the (100) Ti₂IrSi₂ surface (space group P4/mbm) (12.2 Å thick) was studied in HISS, where its calculated energy band gap equals 0.00 eV.
The point defect Si_Ga (site 1 of 3) in a sheet of InGa₃Se₄ (with 16.7% silicon) was studied in r²SCAN, where its calculated maximum bandgap in the neighbourhood of the Fermi energy equals 1.409 eV and its calculated highest occupied to lowest unoccupied eigenvalue gap equals 0.000 eV.